Calculated properties

| crystal | space group | case | method | result |
|---|---|---|---|---|
| Pt2Ni2GeSi3 | Pm | -1.5% uniaxial strain along [100] | DFT (PBE) | largest Ni–ligand distance in the first coordination shell 2.937 Å; ⟨ε$_{⊥}$⟩ 0.515 % |
| FePtPdNi | Pmmm | - | DFT (PBE) | largest Ni–ligand distance in the first coordination shell 2.726 Å |
| Pt4Ni4Ge3Si5 | Pm | +3.6% uniaxial strain along [010] | DFT (PBEsol) | largest Ni–ligand distance in the first coordination shell 2.870 Å; ⟨ε$_{⊥}$⟩ -1.401 % |
| MnFePdNi$_{5}$ | Amm2 | - | DFT (PBE) | largest Ni–ligand distance in the first coordination shell 2.664 Å |
| PdNi7Si8 | Cm | -2% biaxial strain in the (001) plane | DFT (PBEsol) | largest Ni–ligand distance in the first coordination shell 2.754 Å; strain perpendicular to the (001) plane 2.199 % |
| FeCo$_{2}$NiB$_{4}$ | Pm | ε$_{biax}$ = -3% in the (100) plane | DFT (PBE) | largest Ni–ligand distance in the first coordination shell 2.154 Å; strain perpendicular to the (100) plane 2.905 % |
| Ni$_{3}$Sn$_{2}$Bi$_{2}$ | Cm | uniaxial [100] strain of -1% | DFT (PBE) | largest Ni–ligand distance in the first coordination shell 3.141 Å; ⟨ε$_{⊥}$⟩ 0.273 % |
| NiCu$_{2}$Al | P2/m | ε$_{biax}$ = +1% in the (001) plane | DFT (PBE) | largest Ni–ligand distance in the first coordination shell 2.757 Å |
| CoNi$_{2}$Si$_{6}$ | Immm | at 2.5 GPa | r2SCAN meta-GGA | largest Ni–ligand distance in the first coordination shell 2.316 Å; change in cell volume -1.304 % |
| CoNi$_{3}$Ge$_{4}$ | Pm | uniaxial [001] strain of -1% | DFT (PBEsol) | largest Ni–ligand distance in the first coordination shell 2.768 Å; ⟨ε$_{⊥}$⟩ 0.340 % |
| PdRuNi2Ge2Si2 | Pm | at 5 GPa | DFT (PBE) | largest Ni–ligand distance in the first coordination shell 2.485 Å; change in cell volume -2.958 % |
| Fe$_{2}$CoNi | P2/m | uniaxial [010] strain of +1% | DFT (PBEsol) | largest Ni–ligand distance in the first coordination shell 2.431 Å; ⟨ε$_{⊥}$⟩ -0.411 % |